Computed values

OH-terminated α-cristobalite SiO₂(101), 4.9 single SiOH/nm², reaction O-H* + V(NEtMe)4 → O-V(NEtMe)3* + HNEtMe (first ligand exchange), cell cross-section 1.63 nm² parallel to the surface by HSE06-D3(BJ)//r2SCAN+rVV10 (remark: r2SCAN+rVV10 missed its lab check on barriers; a barrierless path may exist; a higher saddle may lie on the way; other bonds change too; the saddle covers only a later part of the step) → overall energy barrier including desorption (largest rise from any state to a later one) 0.50 eV
F-terminated m-HfO₂(1̄11) (18.3 F nm⁻²), ligand transfer F* + SiFCl3 → Cl* + SiF2Cl2, which hands Cl to a top Hf atom (originally bonded to 5 F and 3 O), simulation cell with a 1.31 nm² cross-section parallel to the surface by RPBE//r2SCAN+rVV10 (remark: r2SCAN+rVV10 missed its lab check on barriers; other bonds change too; the barrier may be largely the molecule's release from another site; the product has a lower form; the starting site has a lower form; the surface is metastable, as it has a lower form) → overall barrier including desorption (largest rise from any state to a later one) 1.76 eV
outward diffusion of B at the Al/Ru-terminated RuAl(110) surface, 1.3 B atoms/nm², from its most stable site 2.15 to 4.3 Å deep to that up to 2.15 Å deep by RPBE on rescaled rev-vdW-DF2 geometries (remark: not checked against measurements) → overall activation energy (no ZPE) 0.94 eV